Calculated properties

compound & space group & method & result & measured \\
\hline
RbBiHf2O6 & P4mm & HSEsol & theoretical band gap 4.77 eV & - \\
Ti2Cu2O5 & C2/m, no. 12 & HSE06 & formation energy -2.28 eV per atom & - \\
BiGeTe3 & R-3, no. 148 & r2SCAN+rVV10 & ρ 6.51 g cm⁻³; E_hull (compound itself excluded from the hull) -30 meV per atom; cohesion energy 3.02 eV per atom & - \\
CrMgP & Pnma, no. 62 & r²SCAN & atomic volume 15.8 Å3/atom & - \\
Ru3HfB & Pm-3m, no. 221 & PBE & theoretical band gap 0.00 eV & - \\
Sb2TeSe & P3m1 & r2SCAN+rVV10 & atomic volume 30.2 Å3/atom & - \\
Fe2Cs2O3Cl2 & R32, no. 155 & PBE & ρ 3.19 g cm⁻³; E_hull (compound itself excluded from the hull) 34 meV per atom; cohesion energy 4.18 eV per atom & - \\
Pb4AuRb3 & Pmmn, no. 59 & r2SCAN+rVV10 & formation energy -0.33 eV per atom & - \\
Lu2NCl3 & P21/m & HSE06 & atomic volume 21.6 Å3/atom & - \\
SrRhF7 & P21 & r²SCAN & F2 release energy 0.98 eV per molecule; first-step weight loss due to F2 release 5.9 % & - \\
Gd2Co7-type Co7La2 & - & PBE & total magnetic moment per atom 0.92 Bohr magnetons per atom & Co7La2 (P63/mmc): saturation moment per atom = 0.733 μB \\
B1 CsF & - & r2SCAN+rVV10 & bulk modulus 29 GPa & bulk modulus = 23.89 GPa (NaCl structure, 298 K, from single-crystal elastic constants) \\